Simulation summary

We ran r²SCAN on a complex of an arsenic-on-silicon substitution and a nitrogen-on-oxygen substitution in alpha-quartz silicon dioxide (charge 0, atom: O with 1 Si at 1.64 Å and 1 As at 1.72 Å, 1.7 Å from the defect) and found that its net Bader charge on O in the ground state is -1.37 e and its Bader charge difference Δq of O (defective minus pristine crystal) is 0.25 e.